Simulation summary

We ran MACE-MPA-0 (machine-learned potential) on TaPtSe2Te2 (P2/m) (remark: doubtful: it includes the strain energy of another functional's geometry) and found that its formation enthalpy is -0.4 eV/atom.

We ran DFT (PBEsol) on MgBeO2 (P3m1) and found that its wavenumber of the lowest-lying optical phonon at the Brillouin zone centre (negative if imaginary) is 220.0 cm^-1, its mean clamped-ion dielectric constant is 3.128, its n∞ (orientational average) is 1.769 and its linear birefringence (e-ray index minus o-ray index) is -0.009.

We ran PET-MAD-S 1.6 (machine-learned potential) on Cu2InGaO4 (P-3m1) (-1% biaxial strain in the (10-10) plane) and found that its energy difference ΔE with respect to the unstrained lattice is 2.490 meV atom⁻¹ and its average in-plane stress (tensile positive) is -3.248 GPa.

When Sc5In2N7 (I4/mmm) is calculated with DFT (PBEsol), the formation enthalpy is -1.4 eV/atom.

When Mg5CuO6 (P2/m) is calculated with DFT (PBE), the DOS within ~0.4 eV of EF is 0.196 states/eV per atom, the spin polarisation near the Fermi level is -83.94 % and the highest spin magnetic moment among all atomic sites is 0.594 μB.

When TiIn (P4/mmm) (+1.5% uniaxial strain along [100], other dimensions held) is calculated with DFT (PBE), the DOS within ~0.2 eV of EF is 0.850 states/eV per atom, the avg. Fermi velocity vF is 3.544 10⁵ m/s, the energy difference ΔE with respect to the unstrained lattice is 2.318 meV atom⁻¹ and the σ (uniaxial, tension positive) is 2.444 GPa.

When η2-AlCu (C2/m) is calculated with r2SCAN meta-GGA, the shortest distance between copper and a neighbouring atom is 2.384 angstrom.

We ran PBE0@PBE on ordered Cs0.5K0.5Br (R-3m) (at 2 GPa) and found that its theoretical bandgap energy is 6.6 eV.